PBEsol gives wurtzite CdO ((11-20) biaxial strain, ε = +2%) a total energy per atom referenced to zero strain of 3.044 meV atom⁻¹ and an avg. in-plane stress (+ = tension) of 1.683 GPa. PBEsol predicts that HfOsSi (space group P-62m) (-1.2% uniaxial strain along [11-20]) has a total energy per atom referenced to zero strain of 2.295 meV atom⁻¹ and a stress along the uniaxial loading direction (positive for tension) of -3.939 GPa. MACE-MPA-0+D3(BJ) (machine-learned potential) gives In9Al2GaTe3Se9 (space group P31m) ((0001) biaxial strain, ε = +2%) a total energy per atom referenced to zero strain of 5.849 meV atom⁻¹ and an avg. in-plane stress (+ = tension) of 1.486 GPa. EAM (force field) gives CoCu3Al3 (space group R3m) (+2.4% biaxial (0001) strain at constant perpendicular cell length) (remark: doubtful: it relaxed to a cell whose proportions differ from the given one's by over 8%) a total energy per atom referenced to zero strain of 10.68 meV atom⁻¹ and an avg. in-plane stress (+ = tension) of 5.122 GPa. MACE-MPA-0 (machine-learned potential) predicts that L10 PtPd (space group P4/mmm) ((001) biaxial strain, ε = -1%) has a total energy per atom referenced to zero strain of 2.038 meV atom⁻¹ and an avg. in-plane stress (+ = tension) of -2.182 GPa. PBEsol predicts that Si4Ge3C (space group P-43m) (uniaxial [111] strain of -0.5%) (remark: doubtful: it includes the strain energy of another functional's geometry) has a total energy per atom referenced to zero strain of -0.256 meV atom⁻¹. LDA gives SnGeO4 (space group Cmmm) (uniaxial [001] strain of +2%) a total energy per atom referenced to zero strain of 4.220 meV atom⁻¹ and a stress along the uniaxial loading direction (positive for tension) of 6.502 GPa. PET-OMAD-S (machine-learned potential) predicts that Hg3STe2 (space group P3m1) (uniaxial [0001] strain of -0.75%) has a total energy per atom referenced to zero strain of 0.290 meV atom⁻¹ and a stress along the uniaxial loading direction (positive for tension) of -0.401 GPa.